Pb2ScNbO6 in P4/mmm; r2SCAN+rVV10; formation enthalpy -2.53 eV atom⁻¹
GaAl3As3Sb in P3m1; DFT-LDA; formation enthalpy -0.32 eV atom⁻¹